Calculated properties

Compound	Symmetry	Case	Theory	Remark	Formation energy [eV]
Sc3GaO	Pm-3m	neutral Ga-on-Sc antisite, 40-atom cell, from the pure elements	LDA	doubtful: it includes the strain energy of another functional's geometry	2.2
rhombohedral Y5La3S8	#166	neutral S monovacancy (VS) (next to 3 La and 3 Y), pure-element reservoirs, 32-atom supercell	HSE06	doubtful: it includes the strain energy of another functional's geometry	4.5
orthorhombic GaCu4Y	#65	neutral Cu monovacancy (VCu) (6-fold site), pure-element reservoirs, 36-atom supercell	LDA	doubtful: it includes the strain energy of another functional's geometry	1.3
triclinic Ga2InAs3	#1	neutral As monovacancy (VAs) (site 3 of 4), pure-element reservoirs, 36-atom supercell	r²SCAN	doubtful	3.2
tetragonal AlLa2SrO	#123	neutral Sr-on-Al antisite defect (SrAl), pure-element reservoirs, 30-atom supercell	r²SCAN+SOC	doubtful: it includes the strain energy of another functional's geometry	3.3
Ca4In3	R-3	neutral Ca vacancy (next to 2 Ca and 6 In), 28-atom cell, In-rich	HSE06	doubtful: it includes the strain energy of another functional's geometry	-0.3
hexagonal Mn5Si	#189	neutral Si-on-Mn antisite defect (SiMn) (next to 9 Mn and 3 Si), 36-atom supercell, Mn-rich conditions	PBEsol	-	1.7
hexagonal Sn2Ga3FeSc3	#189	neutral Fe-on-Sn antisite defect (FeSn), pure-element reservoirs, 27-atom supercell	r²SCAN	-	2.0
monoclinic PdTi2Si2	#12	neutral Si-on-Pd antisite defect (SiPd), pure-element reservoirs, 30-atom supercell	PET-OMAD-S (machine-learned potential)	-	1.1
trigonal Al2CrTi3C2	#156	neutral Ti monovacancy (VTi) (site 1 of 3), pure-element reservoirs, 32-atom supercell	vdW-DF	doubtful: it includes the strain energy of another functional's geometry	4.0
monoclinic Sn2Cd2AsSb3	#5	neutral As-on-Sn antisite defect (AsSn), pure-element reservoirs, 32-atom supercell	HSE06	doubtful: it includes the strain energy of another functional's geometry	1.0
rhombohedral Al2Nb2Ti3C3	#166	neutral Ti-on-Al antisite defect (TiAl), pure-element reservoirs, 40-atom supercell	PBEsol	-	1.2
GaAlAsSb	P-4m2	neutral Al vacancy (next to 4 Sb), 32-atom cell, from the pure elements	PET-OMat-S (machine-learned potential)	-	2.0
triclinic WTa2Zr3C6	#1	neutral Zr monovacancy (VZr) (site 2 of 3), pure-element reservoirs, 36-atom supercell	HSE06	doubtful: it includes the strain energy of another functional's geometry	6.2
trigonal In3AgPtIrY3	#143	neutral Ag-on-In antisite defect (AgIn), pure-element reservoirs, 27-atom supercell	r²SCAN	-	0.8
triclinic YCs3F6	#2	neutral F monovacancy (VF) (site 3 of 3), pure-element reservoirs, 30-atom supercell	PBEsol	-	6.2